Calculated properties

r2SCAN+rVV10 run on F-43m InP(110) on Pna21 CdP2(100) finished: work of separation = 0.558 J/m², shortest distance across = 2.28 Å, interface dipole = 0.434 eV
r2SCAN+rVV10 run on Im-3m Na(100) on P63/mmc BaNiO3(11-20) (remark: this method failed a lab check: work of separation) finished: work of separation = 1.36 J/m²
r2SCAN+rVV10 run on Ti5Si4(001)/Al(111) junction finished: work of separation = 2.83 J/m², shortest distance across = 2.48 Å, contact potential = -0.101 eV
r2SCAN+rVV10 run on C2/c MgGeO3(110) on Fm-3m SrO(100) finished: work of separation = 0.707 J/m², shortest distance across = 2.03 Å, interface dipole = 1.76 eV
r2SCAN+rVV10 run on Mo(110)/CaO(001) (rock salt structure) (remark: this method failed a lab check: a work of adhesion's change between two substrates) finished: work of separation = 1.03 J/m², work of adhesion (at most twice the metal's surface energy) = 1.03 J/m², contact angle = 134 degrees
r2SCAN+rVV10 run on ZnTe(100)/BaZrO3(100) junction, lattice match 2 finished: work of separation = 1.03 J/m², shortest distance across = 1.93 Å, interface dipole = 1.06 eV
r2SCAN+rVV10 run on t-ZrO2(100)/NiF2(100) junction finished: work of separation = 1.15 J/m², shortest distance across = 1.83 Å, interface dipole = -2.26 eV
r2SCAN+rVV10 run on VB2(10-11)/Ti2AlN(0001) junction finished: work of separation = 5.00 J/m², shortest distance across = 2.20 Å, contact potential = -0.150 eV